Simulation summary

LAK run on RbKHgSb (P-3m1, No. 164) (remark: doubtful: it includes the strain energy of another functional's geometry) finished: formation energy per atom = -0.29 eV/atom
PET-OMat-S (machine-learned potential) run on InAlAsSb (P21/m) finished: formation energy per atom = -0.04 eV/atom
PET-MAD-S 1.6 (machine-learned potential) run on BiSbTe (Pnma, No. 62) finished: formation energy per atom = -0.09 eV/atom
MACE-MPA-0 (machine-learned potential) run on PdAu2InBi (P3m1, No. 156) finished: formation energy per atom = -0.05 eV/atom
r²SCAN run on Na2UBr6 (Fm-3m) (remark: doubtful: the cells may be in different spin or electronic states, so their differences needn't come from the stated change) finished: formation energy per atom = -1.64 eV/atom
WC run on CdPt2Al (P4/mmm, No. 123) (remark: doubtful: it includes the strain energy of another functional's geometry) finished: formation energy per atom = -0.74 eV/atom
PBEsol run on HfMoW2O10 (Cm, No. 8) finished: formation energy per atom = -2.39 eV/atom
r²SCAN run on AsS (P63mc) (remark: doubtful: it includes the strain energy of another functional's geometry) finished: formation energy per atom = 0.43 eV/atom; vs experiment: AsS (realgar (β)): formation enthalpy -33.6 kJ/mol (298 K)
r²SCAN run on Ga7P3As3Sb (Imm2) finished: formation energy per atom = -0.42 eV/atom
RPA@r²SCAN run on CaGeTe2 (P4/mmm, No. 123) finished: formation energy per atom = -0.86 eV/atom
rSCAN run on NiAs-type BeTe (P63/mmc, No. 194) finished: formation energy per atom = 0.10 eV/atom
HSE06 run on In4NSb3 (I-42m, No. 121) finished: formation energy per atom = -0.03 eV/atom
LDA run on KAgZn2F6 (P4/mmm, No. 123) (remark: doubtful: it includes the strain energy of another functional's geometry) finished: formation energy per atom = -2.26 eV/atom
HSE06 run on CdTiCl6 (R-3, No. 148) (remark: doubtful: it includes the strain energy of another functional's geometry) finished: formation energy per atom = -1.42 eV/atom
r²SCAN run on Ge2MgS2Te (P-3m1) finished: formation energy per atom = -0.51 eV/atom
PBEsol run on Mn2SeTe (P3m1) (remark: not the ground state; doubtful: two programs disagree under PBEsol) finished: formation energy per atom = 0.01 eV/atom